Calculated properties

compound & space group & method & remark & mean electron effective mass [m_e] \\
\hline
monoclinic Ba2 Ca1 S4 Sr1 & P2/m & HSE06 & doubtful & 0.43 \\